Calculated properties

formula	case	functional	remark	result
a-InZnO (In:Zn = 1:1)	O atom (bonded to 3 In and 1 Zn at 1.95 to 2.21 Å), defect-free, quenched sample 6	r2SCAN	such values missed their lab check; a learned potential made the glass	quadrupole coupling C_Q of ¹⁷O 1.85 MHz; field-gradient asymmetry η 0.84
amorphous Ga-Zn oxide (Ga:Zn = 1:2)	O atom (bonded to 1 Ga and 2 Zn at 1.83 to 1.96 Å) (the lower in coupling of 2 such), defect-free, quenched sample 7	HSE06 on r2SCAN geometries	such values missed their lab check; a learned potential made the glass; the sign means little, as η is near 1	quadrupole coupling C_Q of ¹⁷O -3.93 MHz
amorphous In-Ga-Zn-O (In:Ga:Zn = 5:1:3)	O atom (bonded to 2 Ga and 2 Zn; 2.86 Å from the defect) at an O vacancy holding one H (charge +1; as H on metal; the missing O was bonded to 3 In and 1 Zn; nearest metals Zn at 1.9 Å, In at 2.1 Å, In at 2.2 Å, In at 2.8 Å and Zn at 3.0 Å)	HSE06 on r2SCAN geometries	such values missed their lab check; a learned potential made the glass	quadrupole coupling C_Q of ¹⁷O 1.58 MHz
a-InGaO (In:Ga = 1:2)	O atom (bonded to 1 In and 2 Ga at 1.87 to 2.12 Å), defect-free, quenched sample 8	r2SCAN	such values missed their lab check; a learned potential made the glass	quadrupole coupling C_Q of ¹⁷O 5.17 MHz; field-gradient asymmetry η 0.53
amorphous In-Ga-Zn-O (In:Ga:Zn = 1:1:2)	O atom (bonded to 2 Ga and 1 Zn; 3.43 Å from the defect) at an O vacancy (charge +2; the missing O was bonded to 2 Ga and 1 Zn; nearest metals Zn at 2.6 Å, Ga at 2.9 Å, Ga at 3.0 Å, Zn at 3.1 Å and Zn at 3.2 Å)	LAK on r2SCAN geometries	such values missed their lab check; a learned potential made the glass; includes a lasting rearrangement of the glass	quadrupole coupling C_Q of ¹⁷O 5.90 MHz
amorphous In-Ga oxide (In:Ga = 2:1)	O atom (bonded to 3 In and 1 Ga at 2.01 to 2.22 Å), defect-free, quenched sample 8	HSE06 on r2SCAN geometries	such values missed their lab check; a learned potential made the glass	quadrupole coupling C_Q of ¹⁷O -2.12 MHz
amorphous form of In2O3	O atom (neighbours In at 2.10 Å (which has 5 O), In at 2.15 Å (6 O), In at 2.23 Å (6 O); 1.64 Å from the defect) at an O vacancy holding one H (charge +1; as H on metal; the missing O was bonded to 4 In; nearest metals In at 2.3 Å, In at 2.4 Å, In at 2.5 Å, In at 2.5 Å and In at 3.0 Å)	HSE06 on r2SCAN geometries	such values missed their lab check; a learned potential made the glass	quadrupole coupling C_Q of ¹⁷O 3.98 MHz; field-gradient asymmetry η 0.30
amorphous In-Ga-Zn oxide (In:Ga:Zn = 1:3:2)	O atom (bonded to 3 Ga; 3.10 Å from the defect) at an O vacancy holding one H (charge +1; as H on metal; the missing O was bonded to 3 Ga; nearest metals Ga at 1.8 Å, Ga at 1.8 Å, Ga at 3.3 Å, Ga at 3.4 Å and Ga at 3.4 Å)	HSE06 on r2SCAN geometries	such values missed their lab check; a learned potential made the glass	quadrupole coupling C_Q of ¹⁷O -5.54 MHz
amorphous In-Ga-Zn-O (In:Ga:Zn = 2:3:1)	O atom (bonded to 2 In, 1 Ga and 1 Zn; 3.22 Å from the defect) at an O vacancy holding one H (charge +1; as H on metal; the missing O was bonded to 1 In and 2 Ga; nearest metals Ga at 1.6 Å, In at 2.5 Å, Ga at 2.8 Å, Ga at 2.8 Å and In at 3.2 Å)	r2SCAN	such values missed their lab check; a learned potential made the glass; includes a lasting rearrangement of the glass	quadrupole coupling C_Q of ¹⁷O 3.64 MHz; field-gradient asymmetry η 0.61
a-InGaO (In:Ga = 1:5)	O atom (bonded to 3 Ga; 3.23 Å from the defect) at an O vacancy (charge +2; the missing O was bonded to 1 In and 2 Ga; nearest metals Ga at 1.9 Å, In at 2.2 Å, Ga at 2.3 Å, Ga at 3.2 Å and Ga at 3.3 Å)	LAK on r2SCAN geometries	such values missed their lab check; a learned potential made the glass	quadrupole coupling C_Q of ¹⁷O 4.27 MHz
amorphous In-Ga-Zn-O (In:Ga:Zn = 2:1:1)	O atom (bonded to 2 In, 1 Ga and 1 Zn; 3.38 Å from the defect) at an O vacancy with one H 2.6 Å away (charge -1; as H on metal; the missing O was bonded to 1 In, 1 Ga and 2 Zn; the metals nearest to the vacant site are Ga at 1.6 Å, In at 1.7 Å, Zn at 2.2 Å, Zn at 2.3 Å and Zn at 3.6 Å)	LAK on r2SCAN geometries	such values missed their lab check; a learned potential made the glass; metals trap two of the electrons, and in HSE06 such forms are almost never as stable as charge +1	quadrupole coupling C_Q of ¹⁷O -1.36 MHz
amorphous In-Ga-Zn-O (In:Ga:Zn = 1:2:1)	O atom (bonded to 2 In and 1 Ga; to 1 In, 1 Ga and 1 Zn without the defect; 2.75 Å from the defect) at an O vacancy (charge +2; the missing O was bonded to 1 In and 2 Zn; nearest metals Zn at 2.0 Å, In at 2.0 Å, Zn at 2.1 Å, Ga at 3.5 Å and In at 3.7 Å)	r2SCAN	such values missed their lab check; a learned potential made the glass; includes a lasting rearrangement of the glass	quadrupole coupling C_Q of ¹⁷O 4.57 MHz; field-gradient asymmetry η 0.39
amorphous form of Ga2O3	O atom (bonded to 3 Ga; 2.08 Å from the defect) at an O vacancy with one H 2.1 Å away (charge -1; as H on metal; the missing O was bonded to 3 Ga; the metals nearest to the vacant site are Ga at 1.4 Å, Ga at 1.6 Å, Ga at 2.2 Å, Ga at 3.2 Å and Ga at 3.6 Å)	LAK on r2SCAN geometries	such values missed their lab check; a learned potential made the glass; metals trap two of the electrons	quadrupole coupling C_Q of ¹⁷O 6.09 MHz
a-GaZnO (Ga:Zn = 2:1)	O atom (bonded to 3 Ga and 1 Zn; 2.94 Å from the defect) at interstitial H (charge -1; as H on metal; nearest metals Ga at 1.5 Å, Zn at 2.4 Å, Ga at 2.5 Å, Ga at 2.9 Å and Ga at 3.3 Å)	LAK on r2SCAN geometries	such values missed their lab check; a learned potential made the glass; usually not the lowest form at this charge; the sign means little, as η is near 1	quadrupole coupling C_Q of ¹⁷O -1.47 MHz
a-GaZnO (Ga:Zn = 1:5)	O atom (of a hydroxyl; neighbours Zn at 1.98 Å (which has 4 O), Zn at 1.98 Å (4 O), Zn at 2.15 Å (5 O); H at 0.972 Å; 0.97 Å from the defect) at interstitial H (charge -1; as a hydroxyl; nearest metals Zn at 2.4 Å, Zn at 2.5 Å, Zn at 2.5 Å, Zn at 2.8 Å and Zn at 3.1 Å)	r2SCAN	such values missed their lab check; a learned potential made the glass; it may ionize in a larger cell; metals trap two of the electrons, and in HSE06 such forms are almost never as stable as charge +1	quadrupole coupling C_Q of ¹⁷O -6.25 MHz; field-gradient asymmetry η 0.29
amorphous form of InGaZnO4	O atom (bonded to 1 In and 2 Ga; to 3 Ga without the defect; 2.63 Å from the defect) at an O vacancy holding one H (charge -1; as H on metal; the missing O was bonded to 1 In, 1 Ga and 1 Zn; nearest metals Zn at 1.7 Å, In at 1.9 Å, Ga at 2.3 Å, Ga at 2.6 Å and Ga at 3.1 Å)	HSE06 on r2SCAN geometries	such values missed their lab check; a learned potential made the glass; it may ionize in a larger cell; metals trap two of the electrons, and in HSE06 such forms are almost never as stable as charge +1	quadrupole coupling C_Q of ¹⁷O 5.72 MHz